Computed values

Cr2WSe5 (space group #147); r²SCAN+rVV10 (remark: the magnetic order is undecided); magnetization M 0.75 μB per atom
Mn2Fe5Be6 (space group #166); PBEsol; magnetization M 0.00 μB per atom
CoMn2S3 (space group R-3m); r²SCAN+rVV10; magnetization M 0.00 μB per atom
TiTcO4 (space group P2/c); r²SCAN+U; magnetization M 0.00 μB per atom
Ni11Ir (space group #123); r²SCAN (remark: the magnetic order is undecided); magnetization M 0.73 μB per atom
Pb2ScOsO6 (space group Ima2); r²SCAN; magnetization M 0.00 μB per atom
Bi2Se (space group #164); r²SCAN+rVV10; magnetization M 0.00 μB per atom
SrAl3Ge2 (space group #10); r²SCAN; magnetization M 0.00 μB per atom
SrC2 (space group #64); r²SCAN+rVV10; magnetization M 0.00 μB per atom
NaSr5Ti4V2N12 (space group P4mm); PBEsol; magnetization M 0.00 μB per atom
CoBTe3 (space group #147); r²SCAN+rVV10; magnetization M 0.00 μB per atom
K2CoO3 (space group Cmme); r²SCAN; magnetization M 0.00 μB per atom
PbTiO4 (space group #65); r²SCAN+rVV10; magnetization M 0.00 μB per atom
FeCo2 (space group Immm); revTPSS; magnetization M 1.96 μB per atom
Sc3InSe4 (space group #10); r²SCAN+rVV10; magnetization M 0.00 μB per atom
FeRuPt2 (space group #139); r²SCAN; magnetization M 1.05 μB per atom